DFT results

Within r²SCAN, MgIn3 (space group Pm-3m) (remark: not checked against measurements) is found to have a λ_ep of 0.576, a λ_tr of 0.520 and an ω_log of 7.67 meV.
LiRhAl2 (space group Fm-3m) was studied in RPBE (remark: not checked against measurements), where its λ_ep equals 0.403, its λ_tr equals 0.418 and its ω_log equals 18.7 meV.